Calculated properties

## VN in P-6m2, dissolved Ca, rich limits set by the pure elements or spontaneous vacancies, ignoring other compounds
optB86b-vdW on r2SCAN geometries results
remark: the same calculation in r2SCAN missed its lab check; a structure wasn't relaxed in its final electronic state; this route is in doubt
activation energy for V-vacancy-mediated diffusion at equilibrium under V-rich conditions, referenced to the most stable site: 6.46 eV
activation energy for V-vacancy-mediated diffusion at equilibrium under N-rich conditions, referenced to the most stable site: 3.73 eV